First-principles data

Within rev-vdW-DF2//r²SCAN+rVV10, the reaction O-Si(SiCl3)Cl2* + OH → O-Si(SiCl3)Cl(OH)* + Cl (ligand's substitution by a radical; following O-H* + Si2Cl6 → O-Si(SiCl3)Cl2* + HCl; the grafted Si is bonded to one O of the surface; SiCl3 = trichlorosilyl) on α-cristobalite SiO₂(101) slab with 4.9 single Si–OH groups per square nanometer of surface (computational cell spanning 1.63 nm^2) (remark: not checked against measurements; a barrierless path may exist) is found to have an activation energy Ea measured from the adsorbed state of -0.04 eV, a relative energy of the TS (separated reactants = 0) of -0.42 eV, an Ea,rev (from adsorbed products) of 0.80 eV and an overall barrier for reaction and desorption, taken as the largest uphill energy difference from any earlier to any later state of 0.38 eV.
Within ωB97M-V//ωB97X-D3(BJ), the reactant complex of the gas-phase protolysis Nb(NH2)F4 + NH3 → Nb(NH2)2F3 + HF (singlet) (remark: not checked against measurements) is found to have a relative enthalpy ΔH at 298 K (isolated reactants taken as zero) of -87.4 kJ mol⁻¹.
Within PBEsol ΔSCF on r²SCAN+rVV10 geometries, a surface Ti atom (bonded to 6 O; 1.5 Å below the adsorbate-free surface's top heavy atom) beside intact adsorbed BuPO3H2 on hydroxylated (001) surface of anatase TiO₂ with 4.7 terminal OH groups per nm² (θ = 0.78 nm⁻²) (remark: its lab check passed, but had no case like this; the real surface's full reconstruction is left out; less sure for a transition metal in a compound) is found to have a ΔEB(Ti 2p3/2) relative to the substrate line of -0.41 eV.
Within r²SCAN ΔSCF on HSE06 geometries, an O atom (bonded to 3 Hf at 2.03 to 2.16 Å; 4.6 Å from the defect's centre; 4.4 Å into the amorphous HfO2 from the interface) at a Si dangling bond (backed by three Si) with added O (charge -1; 0.1 Å into the amorphous HfO2 from the interface) in a stack of HfO₂/Si(001) stack (remark: atoms' shifts narrowly missed their lab check; one small model of the interface) is found to have an O 1s core-electron binding energy shift (ΔCEBE), zeroed at the interior average of the amorphous HfO₂ film without the defect of -0.59 eV.
Within optB86b-vdW on r²SCAN geometries, Sn on Ti's site in TiN (Fm-3m) (remark: not checked against measurements) is found to have a heat of solution of tin (references: bulk Sn and bulk Ti) of 6.93 eV.
Within hybrid DFT (HSE06), Ni on B's site in BN (F-43m) (charge -1, spin 1, about Cs symmetry, nucleus: B with 4 N at 1.50 to 1.59 Å, 2.54 Å from the atom with the most spin, mean of 2 alike) (remark: in a test radical the isotropic part was over 25% off the all-electron value) is found to have an isotropic hyperfine parameter a for ¹¹B of 3.03 MHz and an axial part b of the boron-11 hyperfine tensor (where A∥ = a + 2b) of 1.26 MHz.
Within harmonic transition-state theory on r²SCAN+rVV10//rev-vdW-DF2, the elementary step SiH₄(ads) + I(ads) → SiH₃(ads) + HI(ads) on Si-terminated NbSi₂(10-12) at a precoverage of 5.2 I nm⁻² (periodic surface cell of 1.53 square nanometres) (remark: the same calculation in rev-vdW-DF2 missed its lab check on clean surfaces' barriers; the layer rearranges into a higher form than its reference, and a lower one may exist; an adsorbed state may be short-lived; the barrier may be too high, as the path starts above the reactants' lowest state) is found to have a log10 of the reverse rate constant in s⁻¹ at 300 °C, per site at unit coverages of -3.7.
the exchange reaction WH₂(O)F₂(g) + SiH₄(g) → WH₃(O)F(g) + SiH₃F(g) was studied in transition-state theory with Eckart tunneling on CCSD(T)//ωB97X-D3(BJ) (ωB97X-V for some structures) (remark: not checked against measurements; its basis overbinds saddles with such heavy atoms, so the barrier is probably too low), where its base-10 logarithm of the limiting high-pressure rate constant k∞ in cm³ molecule⁻¹ s⁻¹ at 100 °C equals -18.9, its base-10 logarithm of the limiting high-pressure rate constant k∞ in cm³ molecule⁻¹ s⁻¹ at 200 °C equals -17.8, its base-10 logarithm of the limiting high-pressure rate constant k∞ in cm³ molecule⁻¹ s⁻¹ at 300 °C equals -17.0 and its base-10 logarithm of the limiting high-pressure rate constant k∞ in cm³ molecule⁻¹ s⁻¹ at 400 °C equals -16.4.
Within ωB97M-V//ωB97X-D3(BJ), gaseous La(OiPr)2 (name: diisopropoxolanthanum) (remark: not checked against measurements) is found to have an adiabatic electron affinity (AEA) of 0.67 eV.
H in-diffusion at θ-CuAl₂(001) (Al termination) (9.6 H/nm² adlayer (7/cell), weakest-bound atom, subsurface ≤ 2.15 Å deep → 2.15–5 Å deep, most stable site of each range, rest on the surface) was studied in RPBE on rescaled rev-vdW-DF2 geometries (remark: not checked against measurements; a lower minimum on the outer side makes the barrier from there higher; the saddle leads to a state with another adatom moved; not the effective barrier, as the route passes a lower minimum that would trap the atom), where its saddle-point energy relative to the initial site, ZPE not included equals 0.47 eV.
Within r²SCAN+rVV10 with HSE06 band edges, Si at an interstitial site (Siᵢ) in rhombohedral bismuth(III) telluride (R-3m, #166) (growth conditions chosen to minimise the dopant's formation energy, Si chemical potential 0 eV referenced to the element) (remark: a lower state may be missing; not checked against measurements) is found to have a defect formation energy ΔHD,q (q = +4, EF = EV) of -0.10 eV, a defect formation energy ΔHD,q (q = +3, EF = EV) of 0.39 eV, a defect formation energy ΔHD,q (q = +2, EF = EV) of 0.53 eV and a defect formation enthalpy with the Fermi energy at midgap of 1.38 eV.
An unsupported 0.59-nm-thick nanosheet with (101) faces, made of molybdenum disilicide (MoSi₂) (I4/mmm, #139) (6-atomic-layer slab, Si-terminated on both sides, unrelaxed spacing of 0.99 Å to the subsurface Mo layer, ordered N adlayer of 7.4 atoms/nm² on the top surface) was studied in RPBE on rescaled r²SCAN geometries (remark: partly reconstructed from the ideal cut; functionals differ widely on its moments), where its largest atomic moment, m_max equals 0.00 Bohr magnetons.
CH₂OH* on O-precovered Ru(10-15), 8.9 O nm⁻² (periodic surface cell of 1.35 square nanometres) was studied in rev-vdW-DF2 (remark: this method missed its lab check on clean surfaces; the search may have missed a lower arrangement of the layer), where its energy of formation from CH₄(g), H₂O(g) and H₂(g) equals 0.77 eV and its weakening of adsorption relative to the clean surface (positive if weaker) equals 0.41 eV.
An ordered monolayer of the thiol C4H10S (R-SH → RS* + ½ H2, R = butyl) on bare TiC(100) (3.57 molecules per nm², 1 per cell) was studied in rev-vdW-DF2 (remark: this kind of calculation missed its lab check; such tilts were far too large), where its off-normal tilt of the molecular chains equals 65 deg.
Within r²SCAN + T-matrix and Boltzmann transport, Se incorporated on the O sublattice (SeO) in bixbyite indium(III) oxide (Ia-3, #206) (1×10²⁰ cm⁻³ defects in the +4 charge state, Se displaced on relaxation into an interstitial–vacancy-like pair, without phonon–carrier scattering) (remark: this method missed its lab check on dopants that give free carriers) is found to have a lattice thermal conductivity at 300 K with defect scattering from the mass difference only of 13.0 W m⁻¹ K⁻¹.
Within LDA on r²SCAN+rVV10 geometries, a free-standing (0001) film of 6 cation layers cut from wurtzite (P63mc) GaN (2×2 cell, with 2 × (OH⁻ added on the positive face and H⁺ added on the negative face) per 35 Å² cell) (remark: not checked against measurements; unsure, as the film's gap is nearly or fully closed in r2SCAN+rVV10; sensitive to the arrangement of H) is found to have an E_vac(P+ face) − E_vac(P− face) of -2.62 eV.